Simulation summary

Crystal & Symmetry & Method & Remark & B/G ratio & Longitudinal sound velocity [km/s] & Speed of sound (transverse waves) [km/s] & Average sound velocity [km/s] & Characteristic Debye temperature Θ [K] & Minimum phonon thermal conductivity [W/mK] \\
\hline
CaRhSn & Pnma, no. 62 & r2SCAN & metallic, and in good metals electrons carry most of the heat & 3.14 & 4.23 & 2.00 & 2.25 & 240 & 0.59 \\